DFT results

Crystal  Symmetry  Case  Method  Remark  Result
the reaction Si2Cl6* → 2 SiCl3* on Si-terminated IrSi(011) (axes b < a < c) precovered with 19.1 Ir per nm²  -  1.57 nm² cell  harmonic transition-state theory on rev-vdW-DF2  this method missed its lab check on clean surfaces' barriers; DFT didn't follow the whole path; the saddle is mainly another motion than the bond's breaking; may be too fast, as any rise to the separated fragments isn't counted  log10 of the reaction probability per collision from the gas (300 °C) -3.5
the gas-phase ligand exchange HfF4 + SnCl4 → HfClF3 + SnCl3F  -  -  transition-state theory with Eckart tunneling on r²SCAN-D4//ωB97X-D3(BJ)  not checked against measurements; overstated, as the saddle lies below the reactants  log10 of the rate constant in cm³ molecule⁻¹ s⁻¹ (100 °C, high-pressure limit) -15.3; log10 of the rate constant in cm³ molecule⁻¹ s⁻¹ (200 °C, high-pressure limit) -13.9; log10 of the rate constant in cm³ molecule⁻¹ s⁻¹ (300 °C, high-pressure limit) -13.3; log10 of the rate constant in cm³ molecule⁻¹ s⁻¹ (400 °C, high-pressure limit) -13.3
LiF(100)  -  ligand transfer F* + MoO2Cl2 → Cl* + MoO2FCl, which hands Cl to a top Li atom (originally bonded to 5 F), 1.18 nm² cell  r²SCAN+rVV10  not checked against measurements  adsorption energy before reaction (negative if bound) -0.72 eV; reaction energy (from the separated reactants to the separated products) 0.34 eV
CdI2-type HfS<sub>2</sub>  -  B-on-S substitution, Δμ<sub>i</sub> = 0 for all elements, relative to the elemental phases  rev-vdW-DF2 with HSE06 band edges  not checked against measurements  formation energy with Fermi level in mid gap 4.63 eV; most stable charge with Fermi level in mid gap 3 e
nitrided SiO<sub>2</sub>/Si(001)  -  Si atom (bonded to 4 O at 1.61 to 1.63 Å; bonded to the added O; 5.7 Å into the amorphous SiO2 from the other interface) at a Si dangling bond (backed by three O) with added OH (charge 0; 5.4 Å into the amorphous SiO2 from the interface) in a stack  r²SCAN ΔSCF on HSE06 geometries  atoms' shifts narrowly missed their lab check; one small model of the interface; the frozen core made Si's shifts 12% too large in test molecules; includes this model's interface dipole  core-level Si 2p binding-energy shift (relative to the mean line inside the Si without the defect) 4.01 eV
hydroxylated monoclinic HfO<sub>2</sub> (-111) facet with 2.3 terminal OH and 2.3 μ-OH groups per nm²  -  C atom (in C9H16HfN2; bonded to H, 2 C and Hf; one of 5 alike) of the adsorbed product of the step O-Hf(C5H5)(NMe2)2* + O → O-Hf(C5H5)(NMe2)(NMeCH2)* + OH (earlier: HfCp(NMe2)3 binds at O-H and loses NMe2 as HNMe2), at a coverage of 0.76/nm²  PBEsol ΔSCF on r²SCAN+rVV10 geometries  its lab check passed, but had no case like this; the product may have lower forms  core-level C 1s binding energy (from the vacuum level of the adsorbate-free surface, calibrated to one measured line) 289.64 eV
Ga atom inserted into amorphous Ni<sub>50</sub>Ta<sub>50</sub>  -  relaxed from the largest voids, site-averaged  RPBE on r²SCAN geometries  the same calculation in r2SCAN missed its lab check; a learned potential made the glass; some hops end in hardly any well; single hops understate the barrier to diffusion  barrier of the easiest single hop 1.17 eV
beta-Ga<sub>2</sub>O<sub>3</sub>  #12  pair made of a Mg-on-Ga substitution and a Mg-on-Ga substitution, S = 3/2 center of charge +1 and roughly C1 symmetry, on one Ga site coordinated by 6 O at 2.00 Å on average and another by 6 O at 2.00 Å on average  PBEsol on HSE06 geometries  -  net spin on all the Ga atoms -0.04 electrons; net spin on all the Mg atoms -0.01 electrons; net spin on all the O atoms 3.05 electrons
bare Ta(110)  -  ordered monolayer of the phosphonic acid C10H6F17O3P (R-PO(OH)2 → RPO3H* + ½ H2, R = 1H,1H,2H,2H-perfluorodecyl)  r²SCAN+rVV10 on rev-vdW-DF2 geometries  not checked against measurements; a small difference, which magnifies errors  reaction energy per added molecule (on going from 2.61 to 3.26 per nm², negative if favourable) -3.9 eV; reaction energy per added molecule (on going from 3.26 to 3.72 per nm², negative if favourable) -3.0 eV
ordered Ga<sub>0.875</sub>Al<sub>0.125</sub>As  #216  Ir-on-Al substitution, ordered alloy  DFT-r2SCAN  the spin is unsure  unpaired electrons (charge +2) 0.0; unpaired electrons (charge -2) 2; local moment on the Ir atom (charge -2, in its PAW sphere) 0.86 μB
HCOOH* → HCO* + OH* over Ru(10-15) precovered with acetylacetonate at 1.8 nm⁻²  -  1.69 nm² cell, acac: acetylacetonate  r²SCAN+rVV10//rev-vdW-DF2  the same calculation in rev-vdW-DF2 missed its lab check on clean surfaces' barriers; any barrier to entering the layer is left out  energy of the transition state relative to the gas-phase reactant -1.41 eV
C-type O<sub>3</sub>Y<sub>2</sub>  -  pair made of a Ca-on-Y substitution and a Hf-on-Y substitution, charge 0, Y position with CN 6 and d(Y–O) = 2.25–2.33 Å, plus Y position with CN 6 and d(Y–O) = 2.28 Å  DFT-r2SCAN  such values missed their lab check, which had only other elements  initial-state Y 3d binding-energy shift from the perfect crystal (one atom 3.0 Å from the defect's centre) 0.02 eV; initial-state Y 3d binding-energy shift from the perfect crystal (one atom 3.3 Å from the defect's centre) 0.09 eV; initial-state Y 3d binding-energy shift from the perfect crystal (one atom 4.6 Å from the defect's centre) -0.15 eV; initial-state Y 3d binding-energy shift from the perfect crystal (one atom 5.2 Å from the defect's centre) -0.14 eV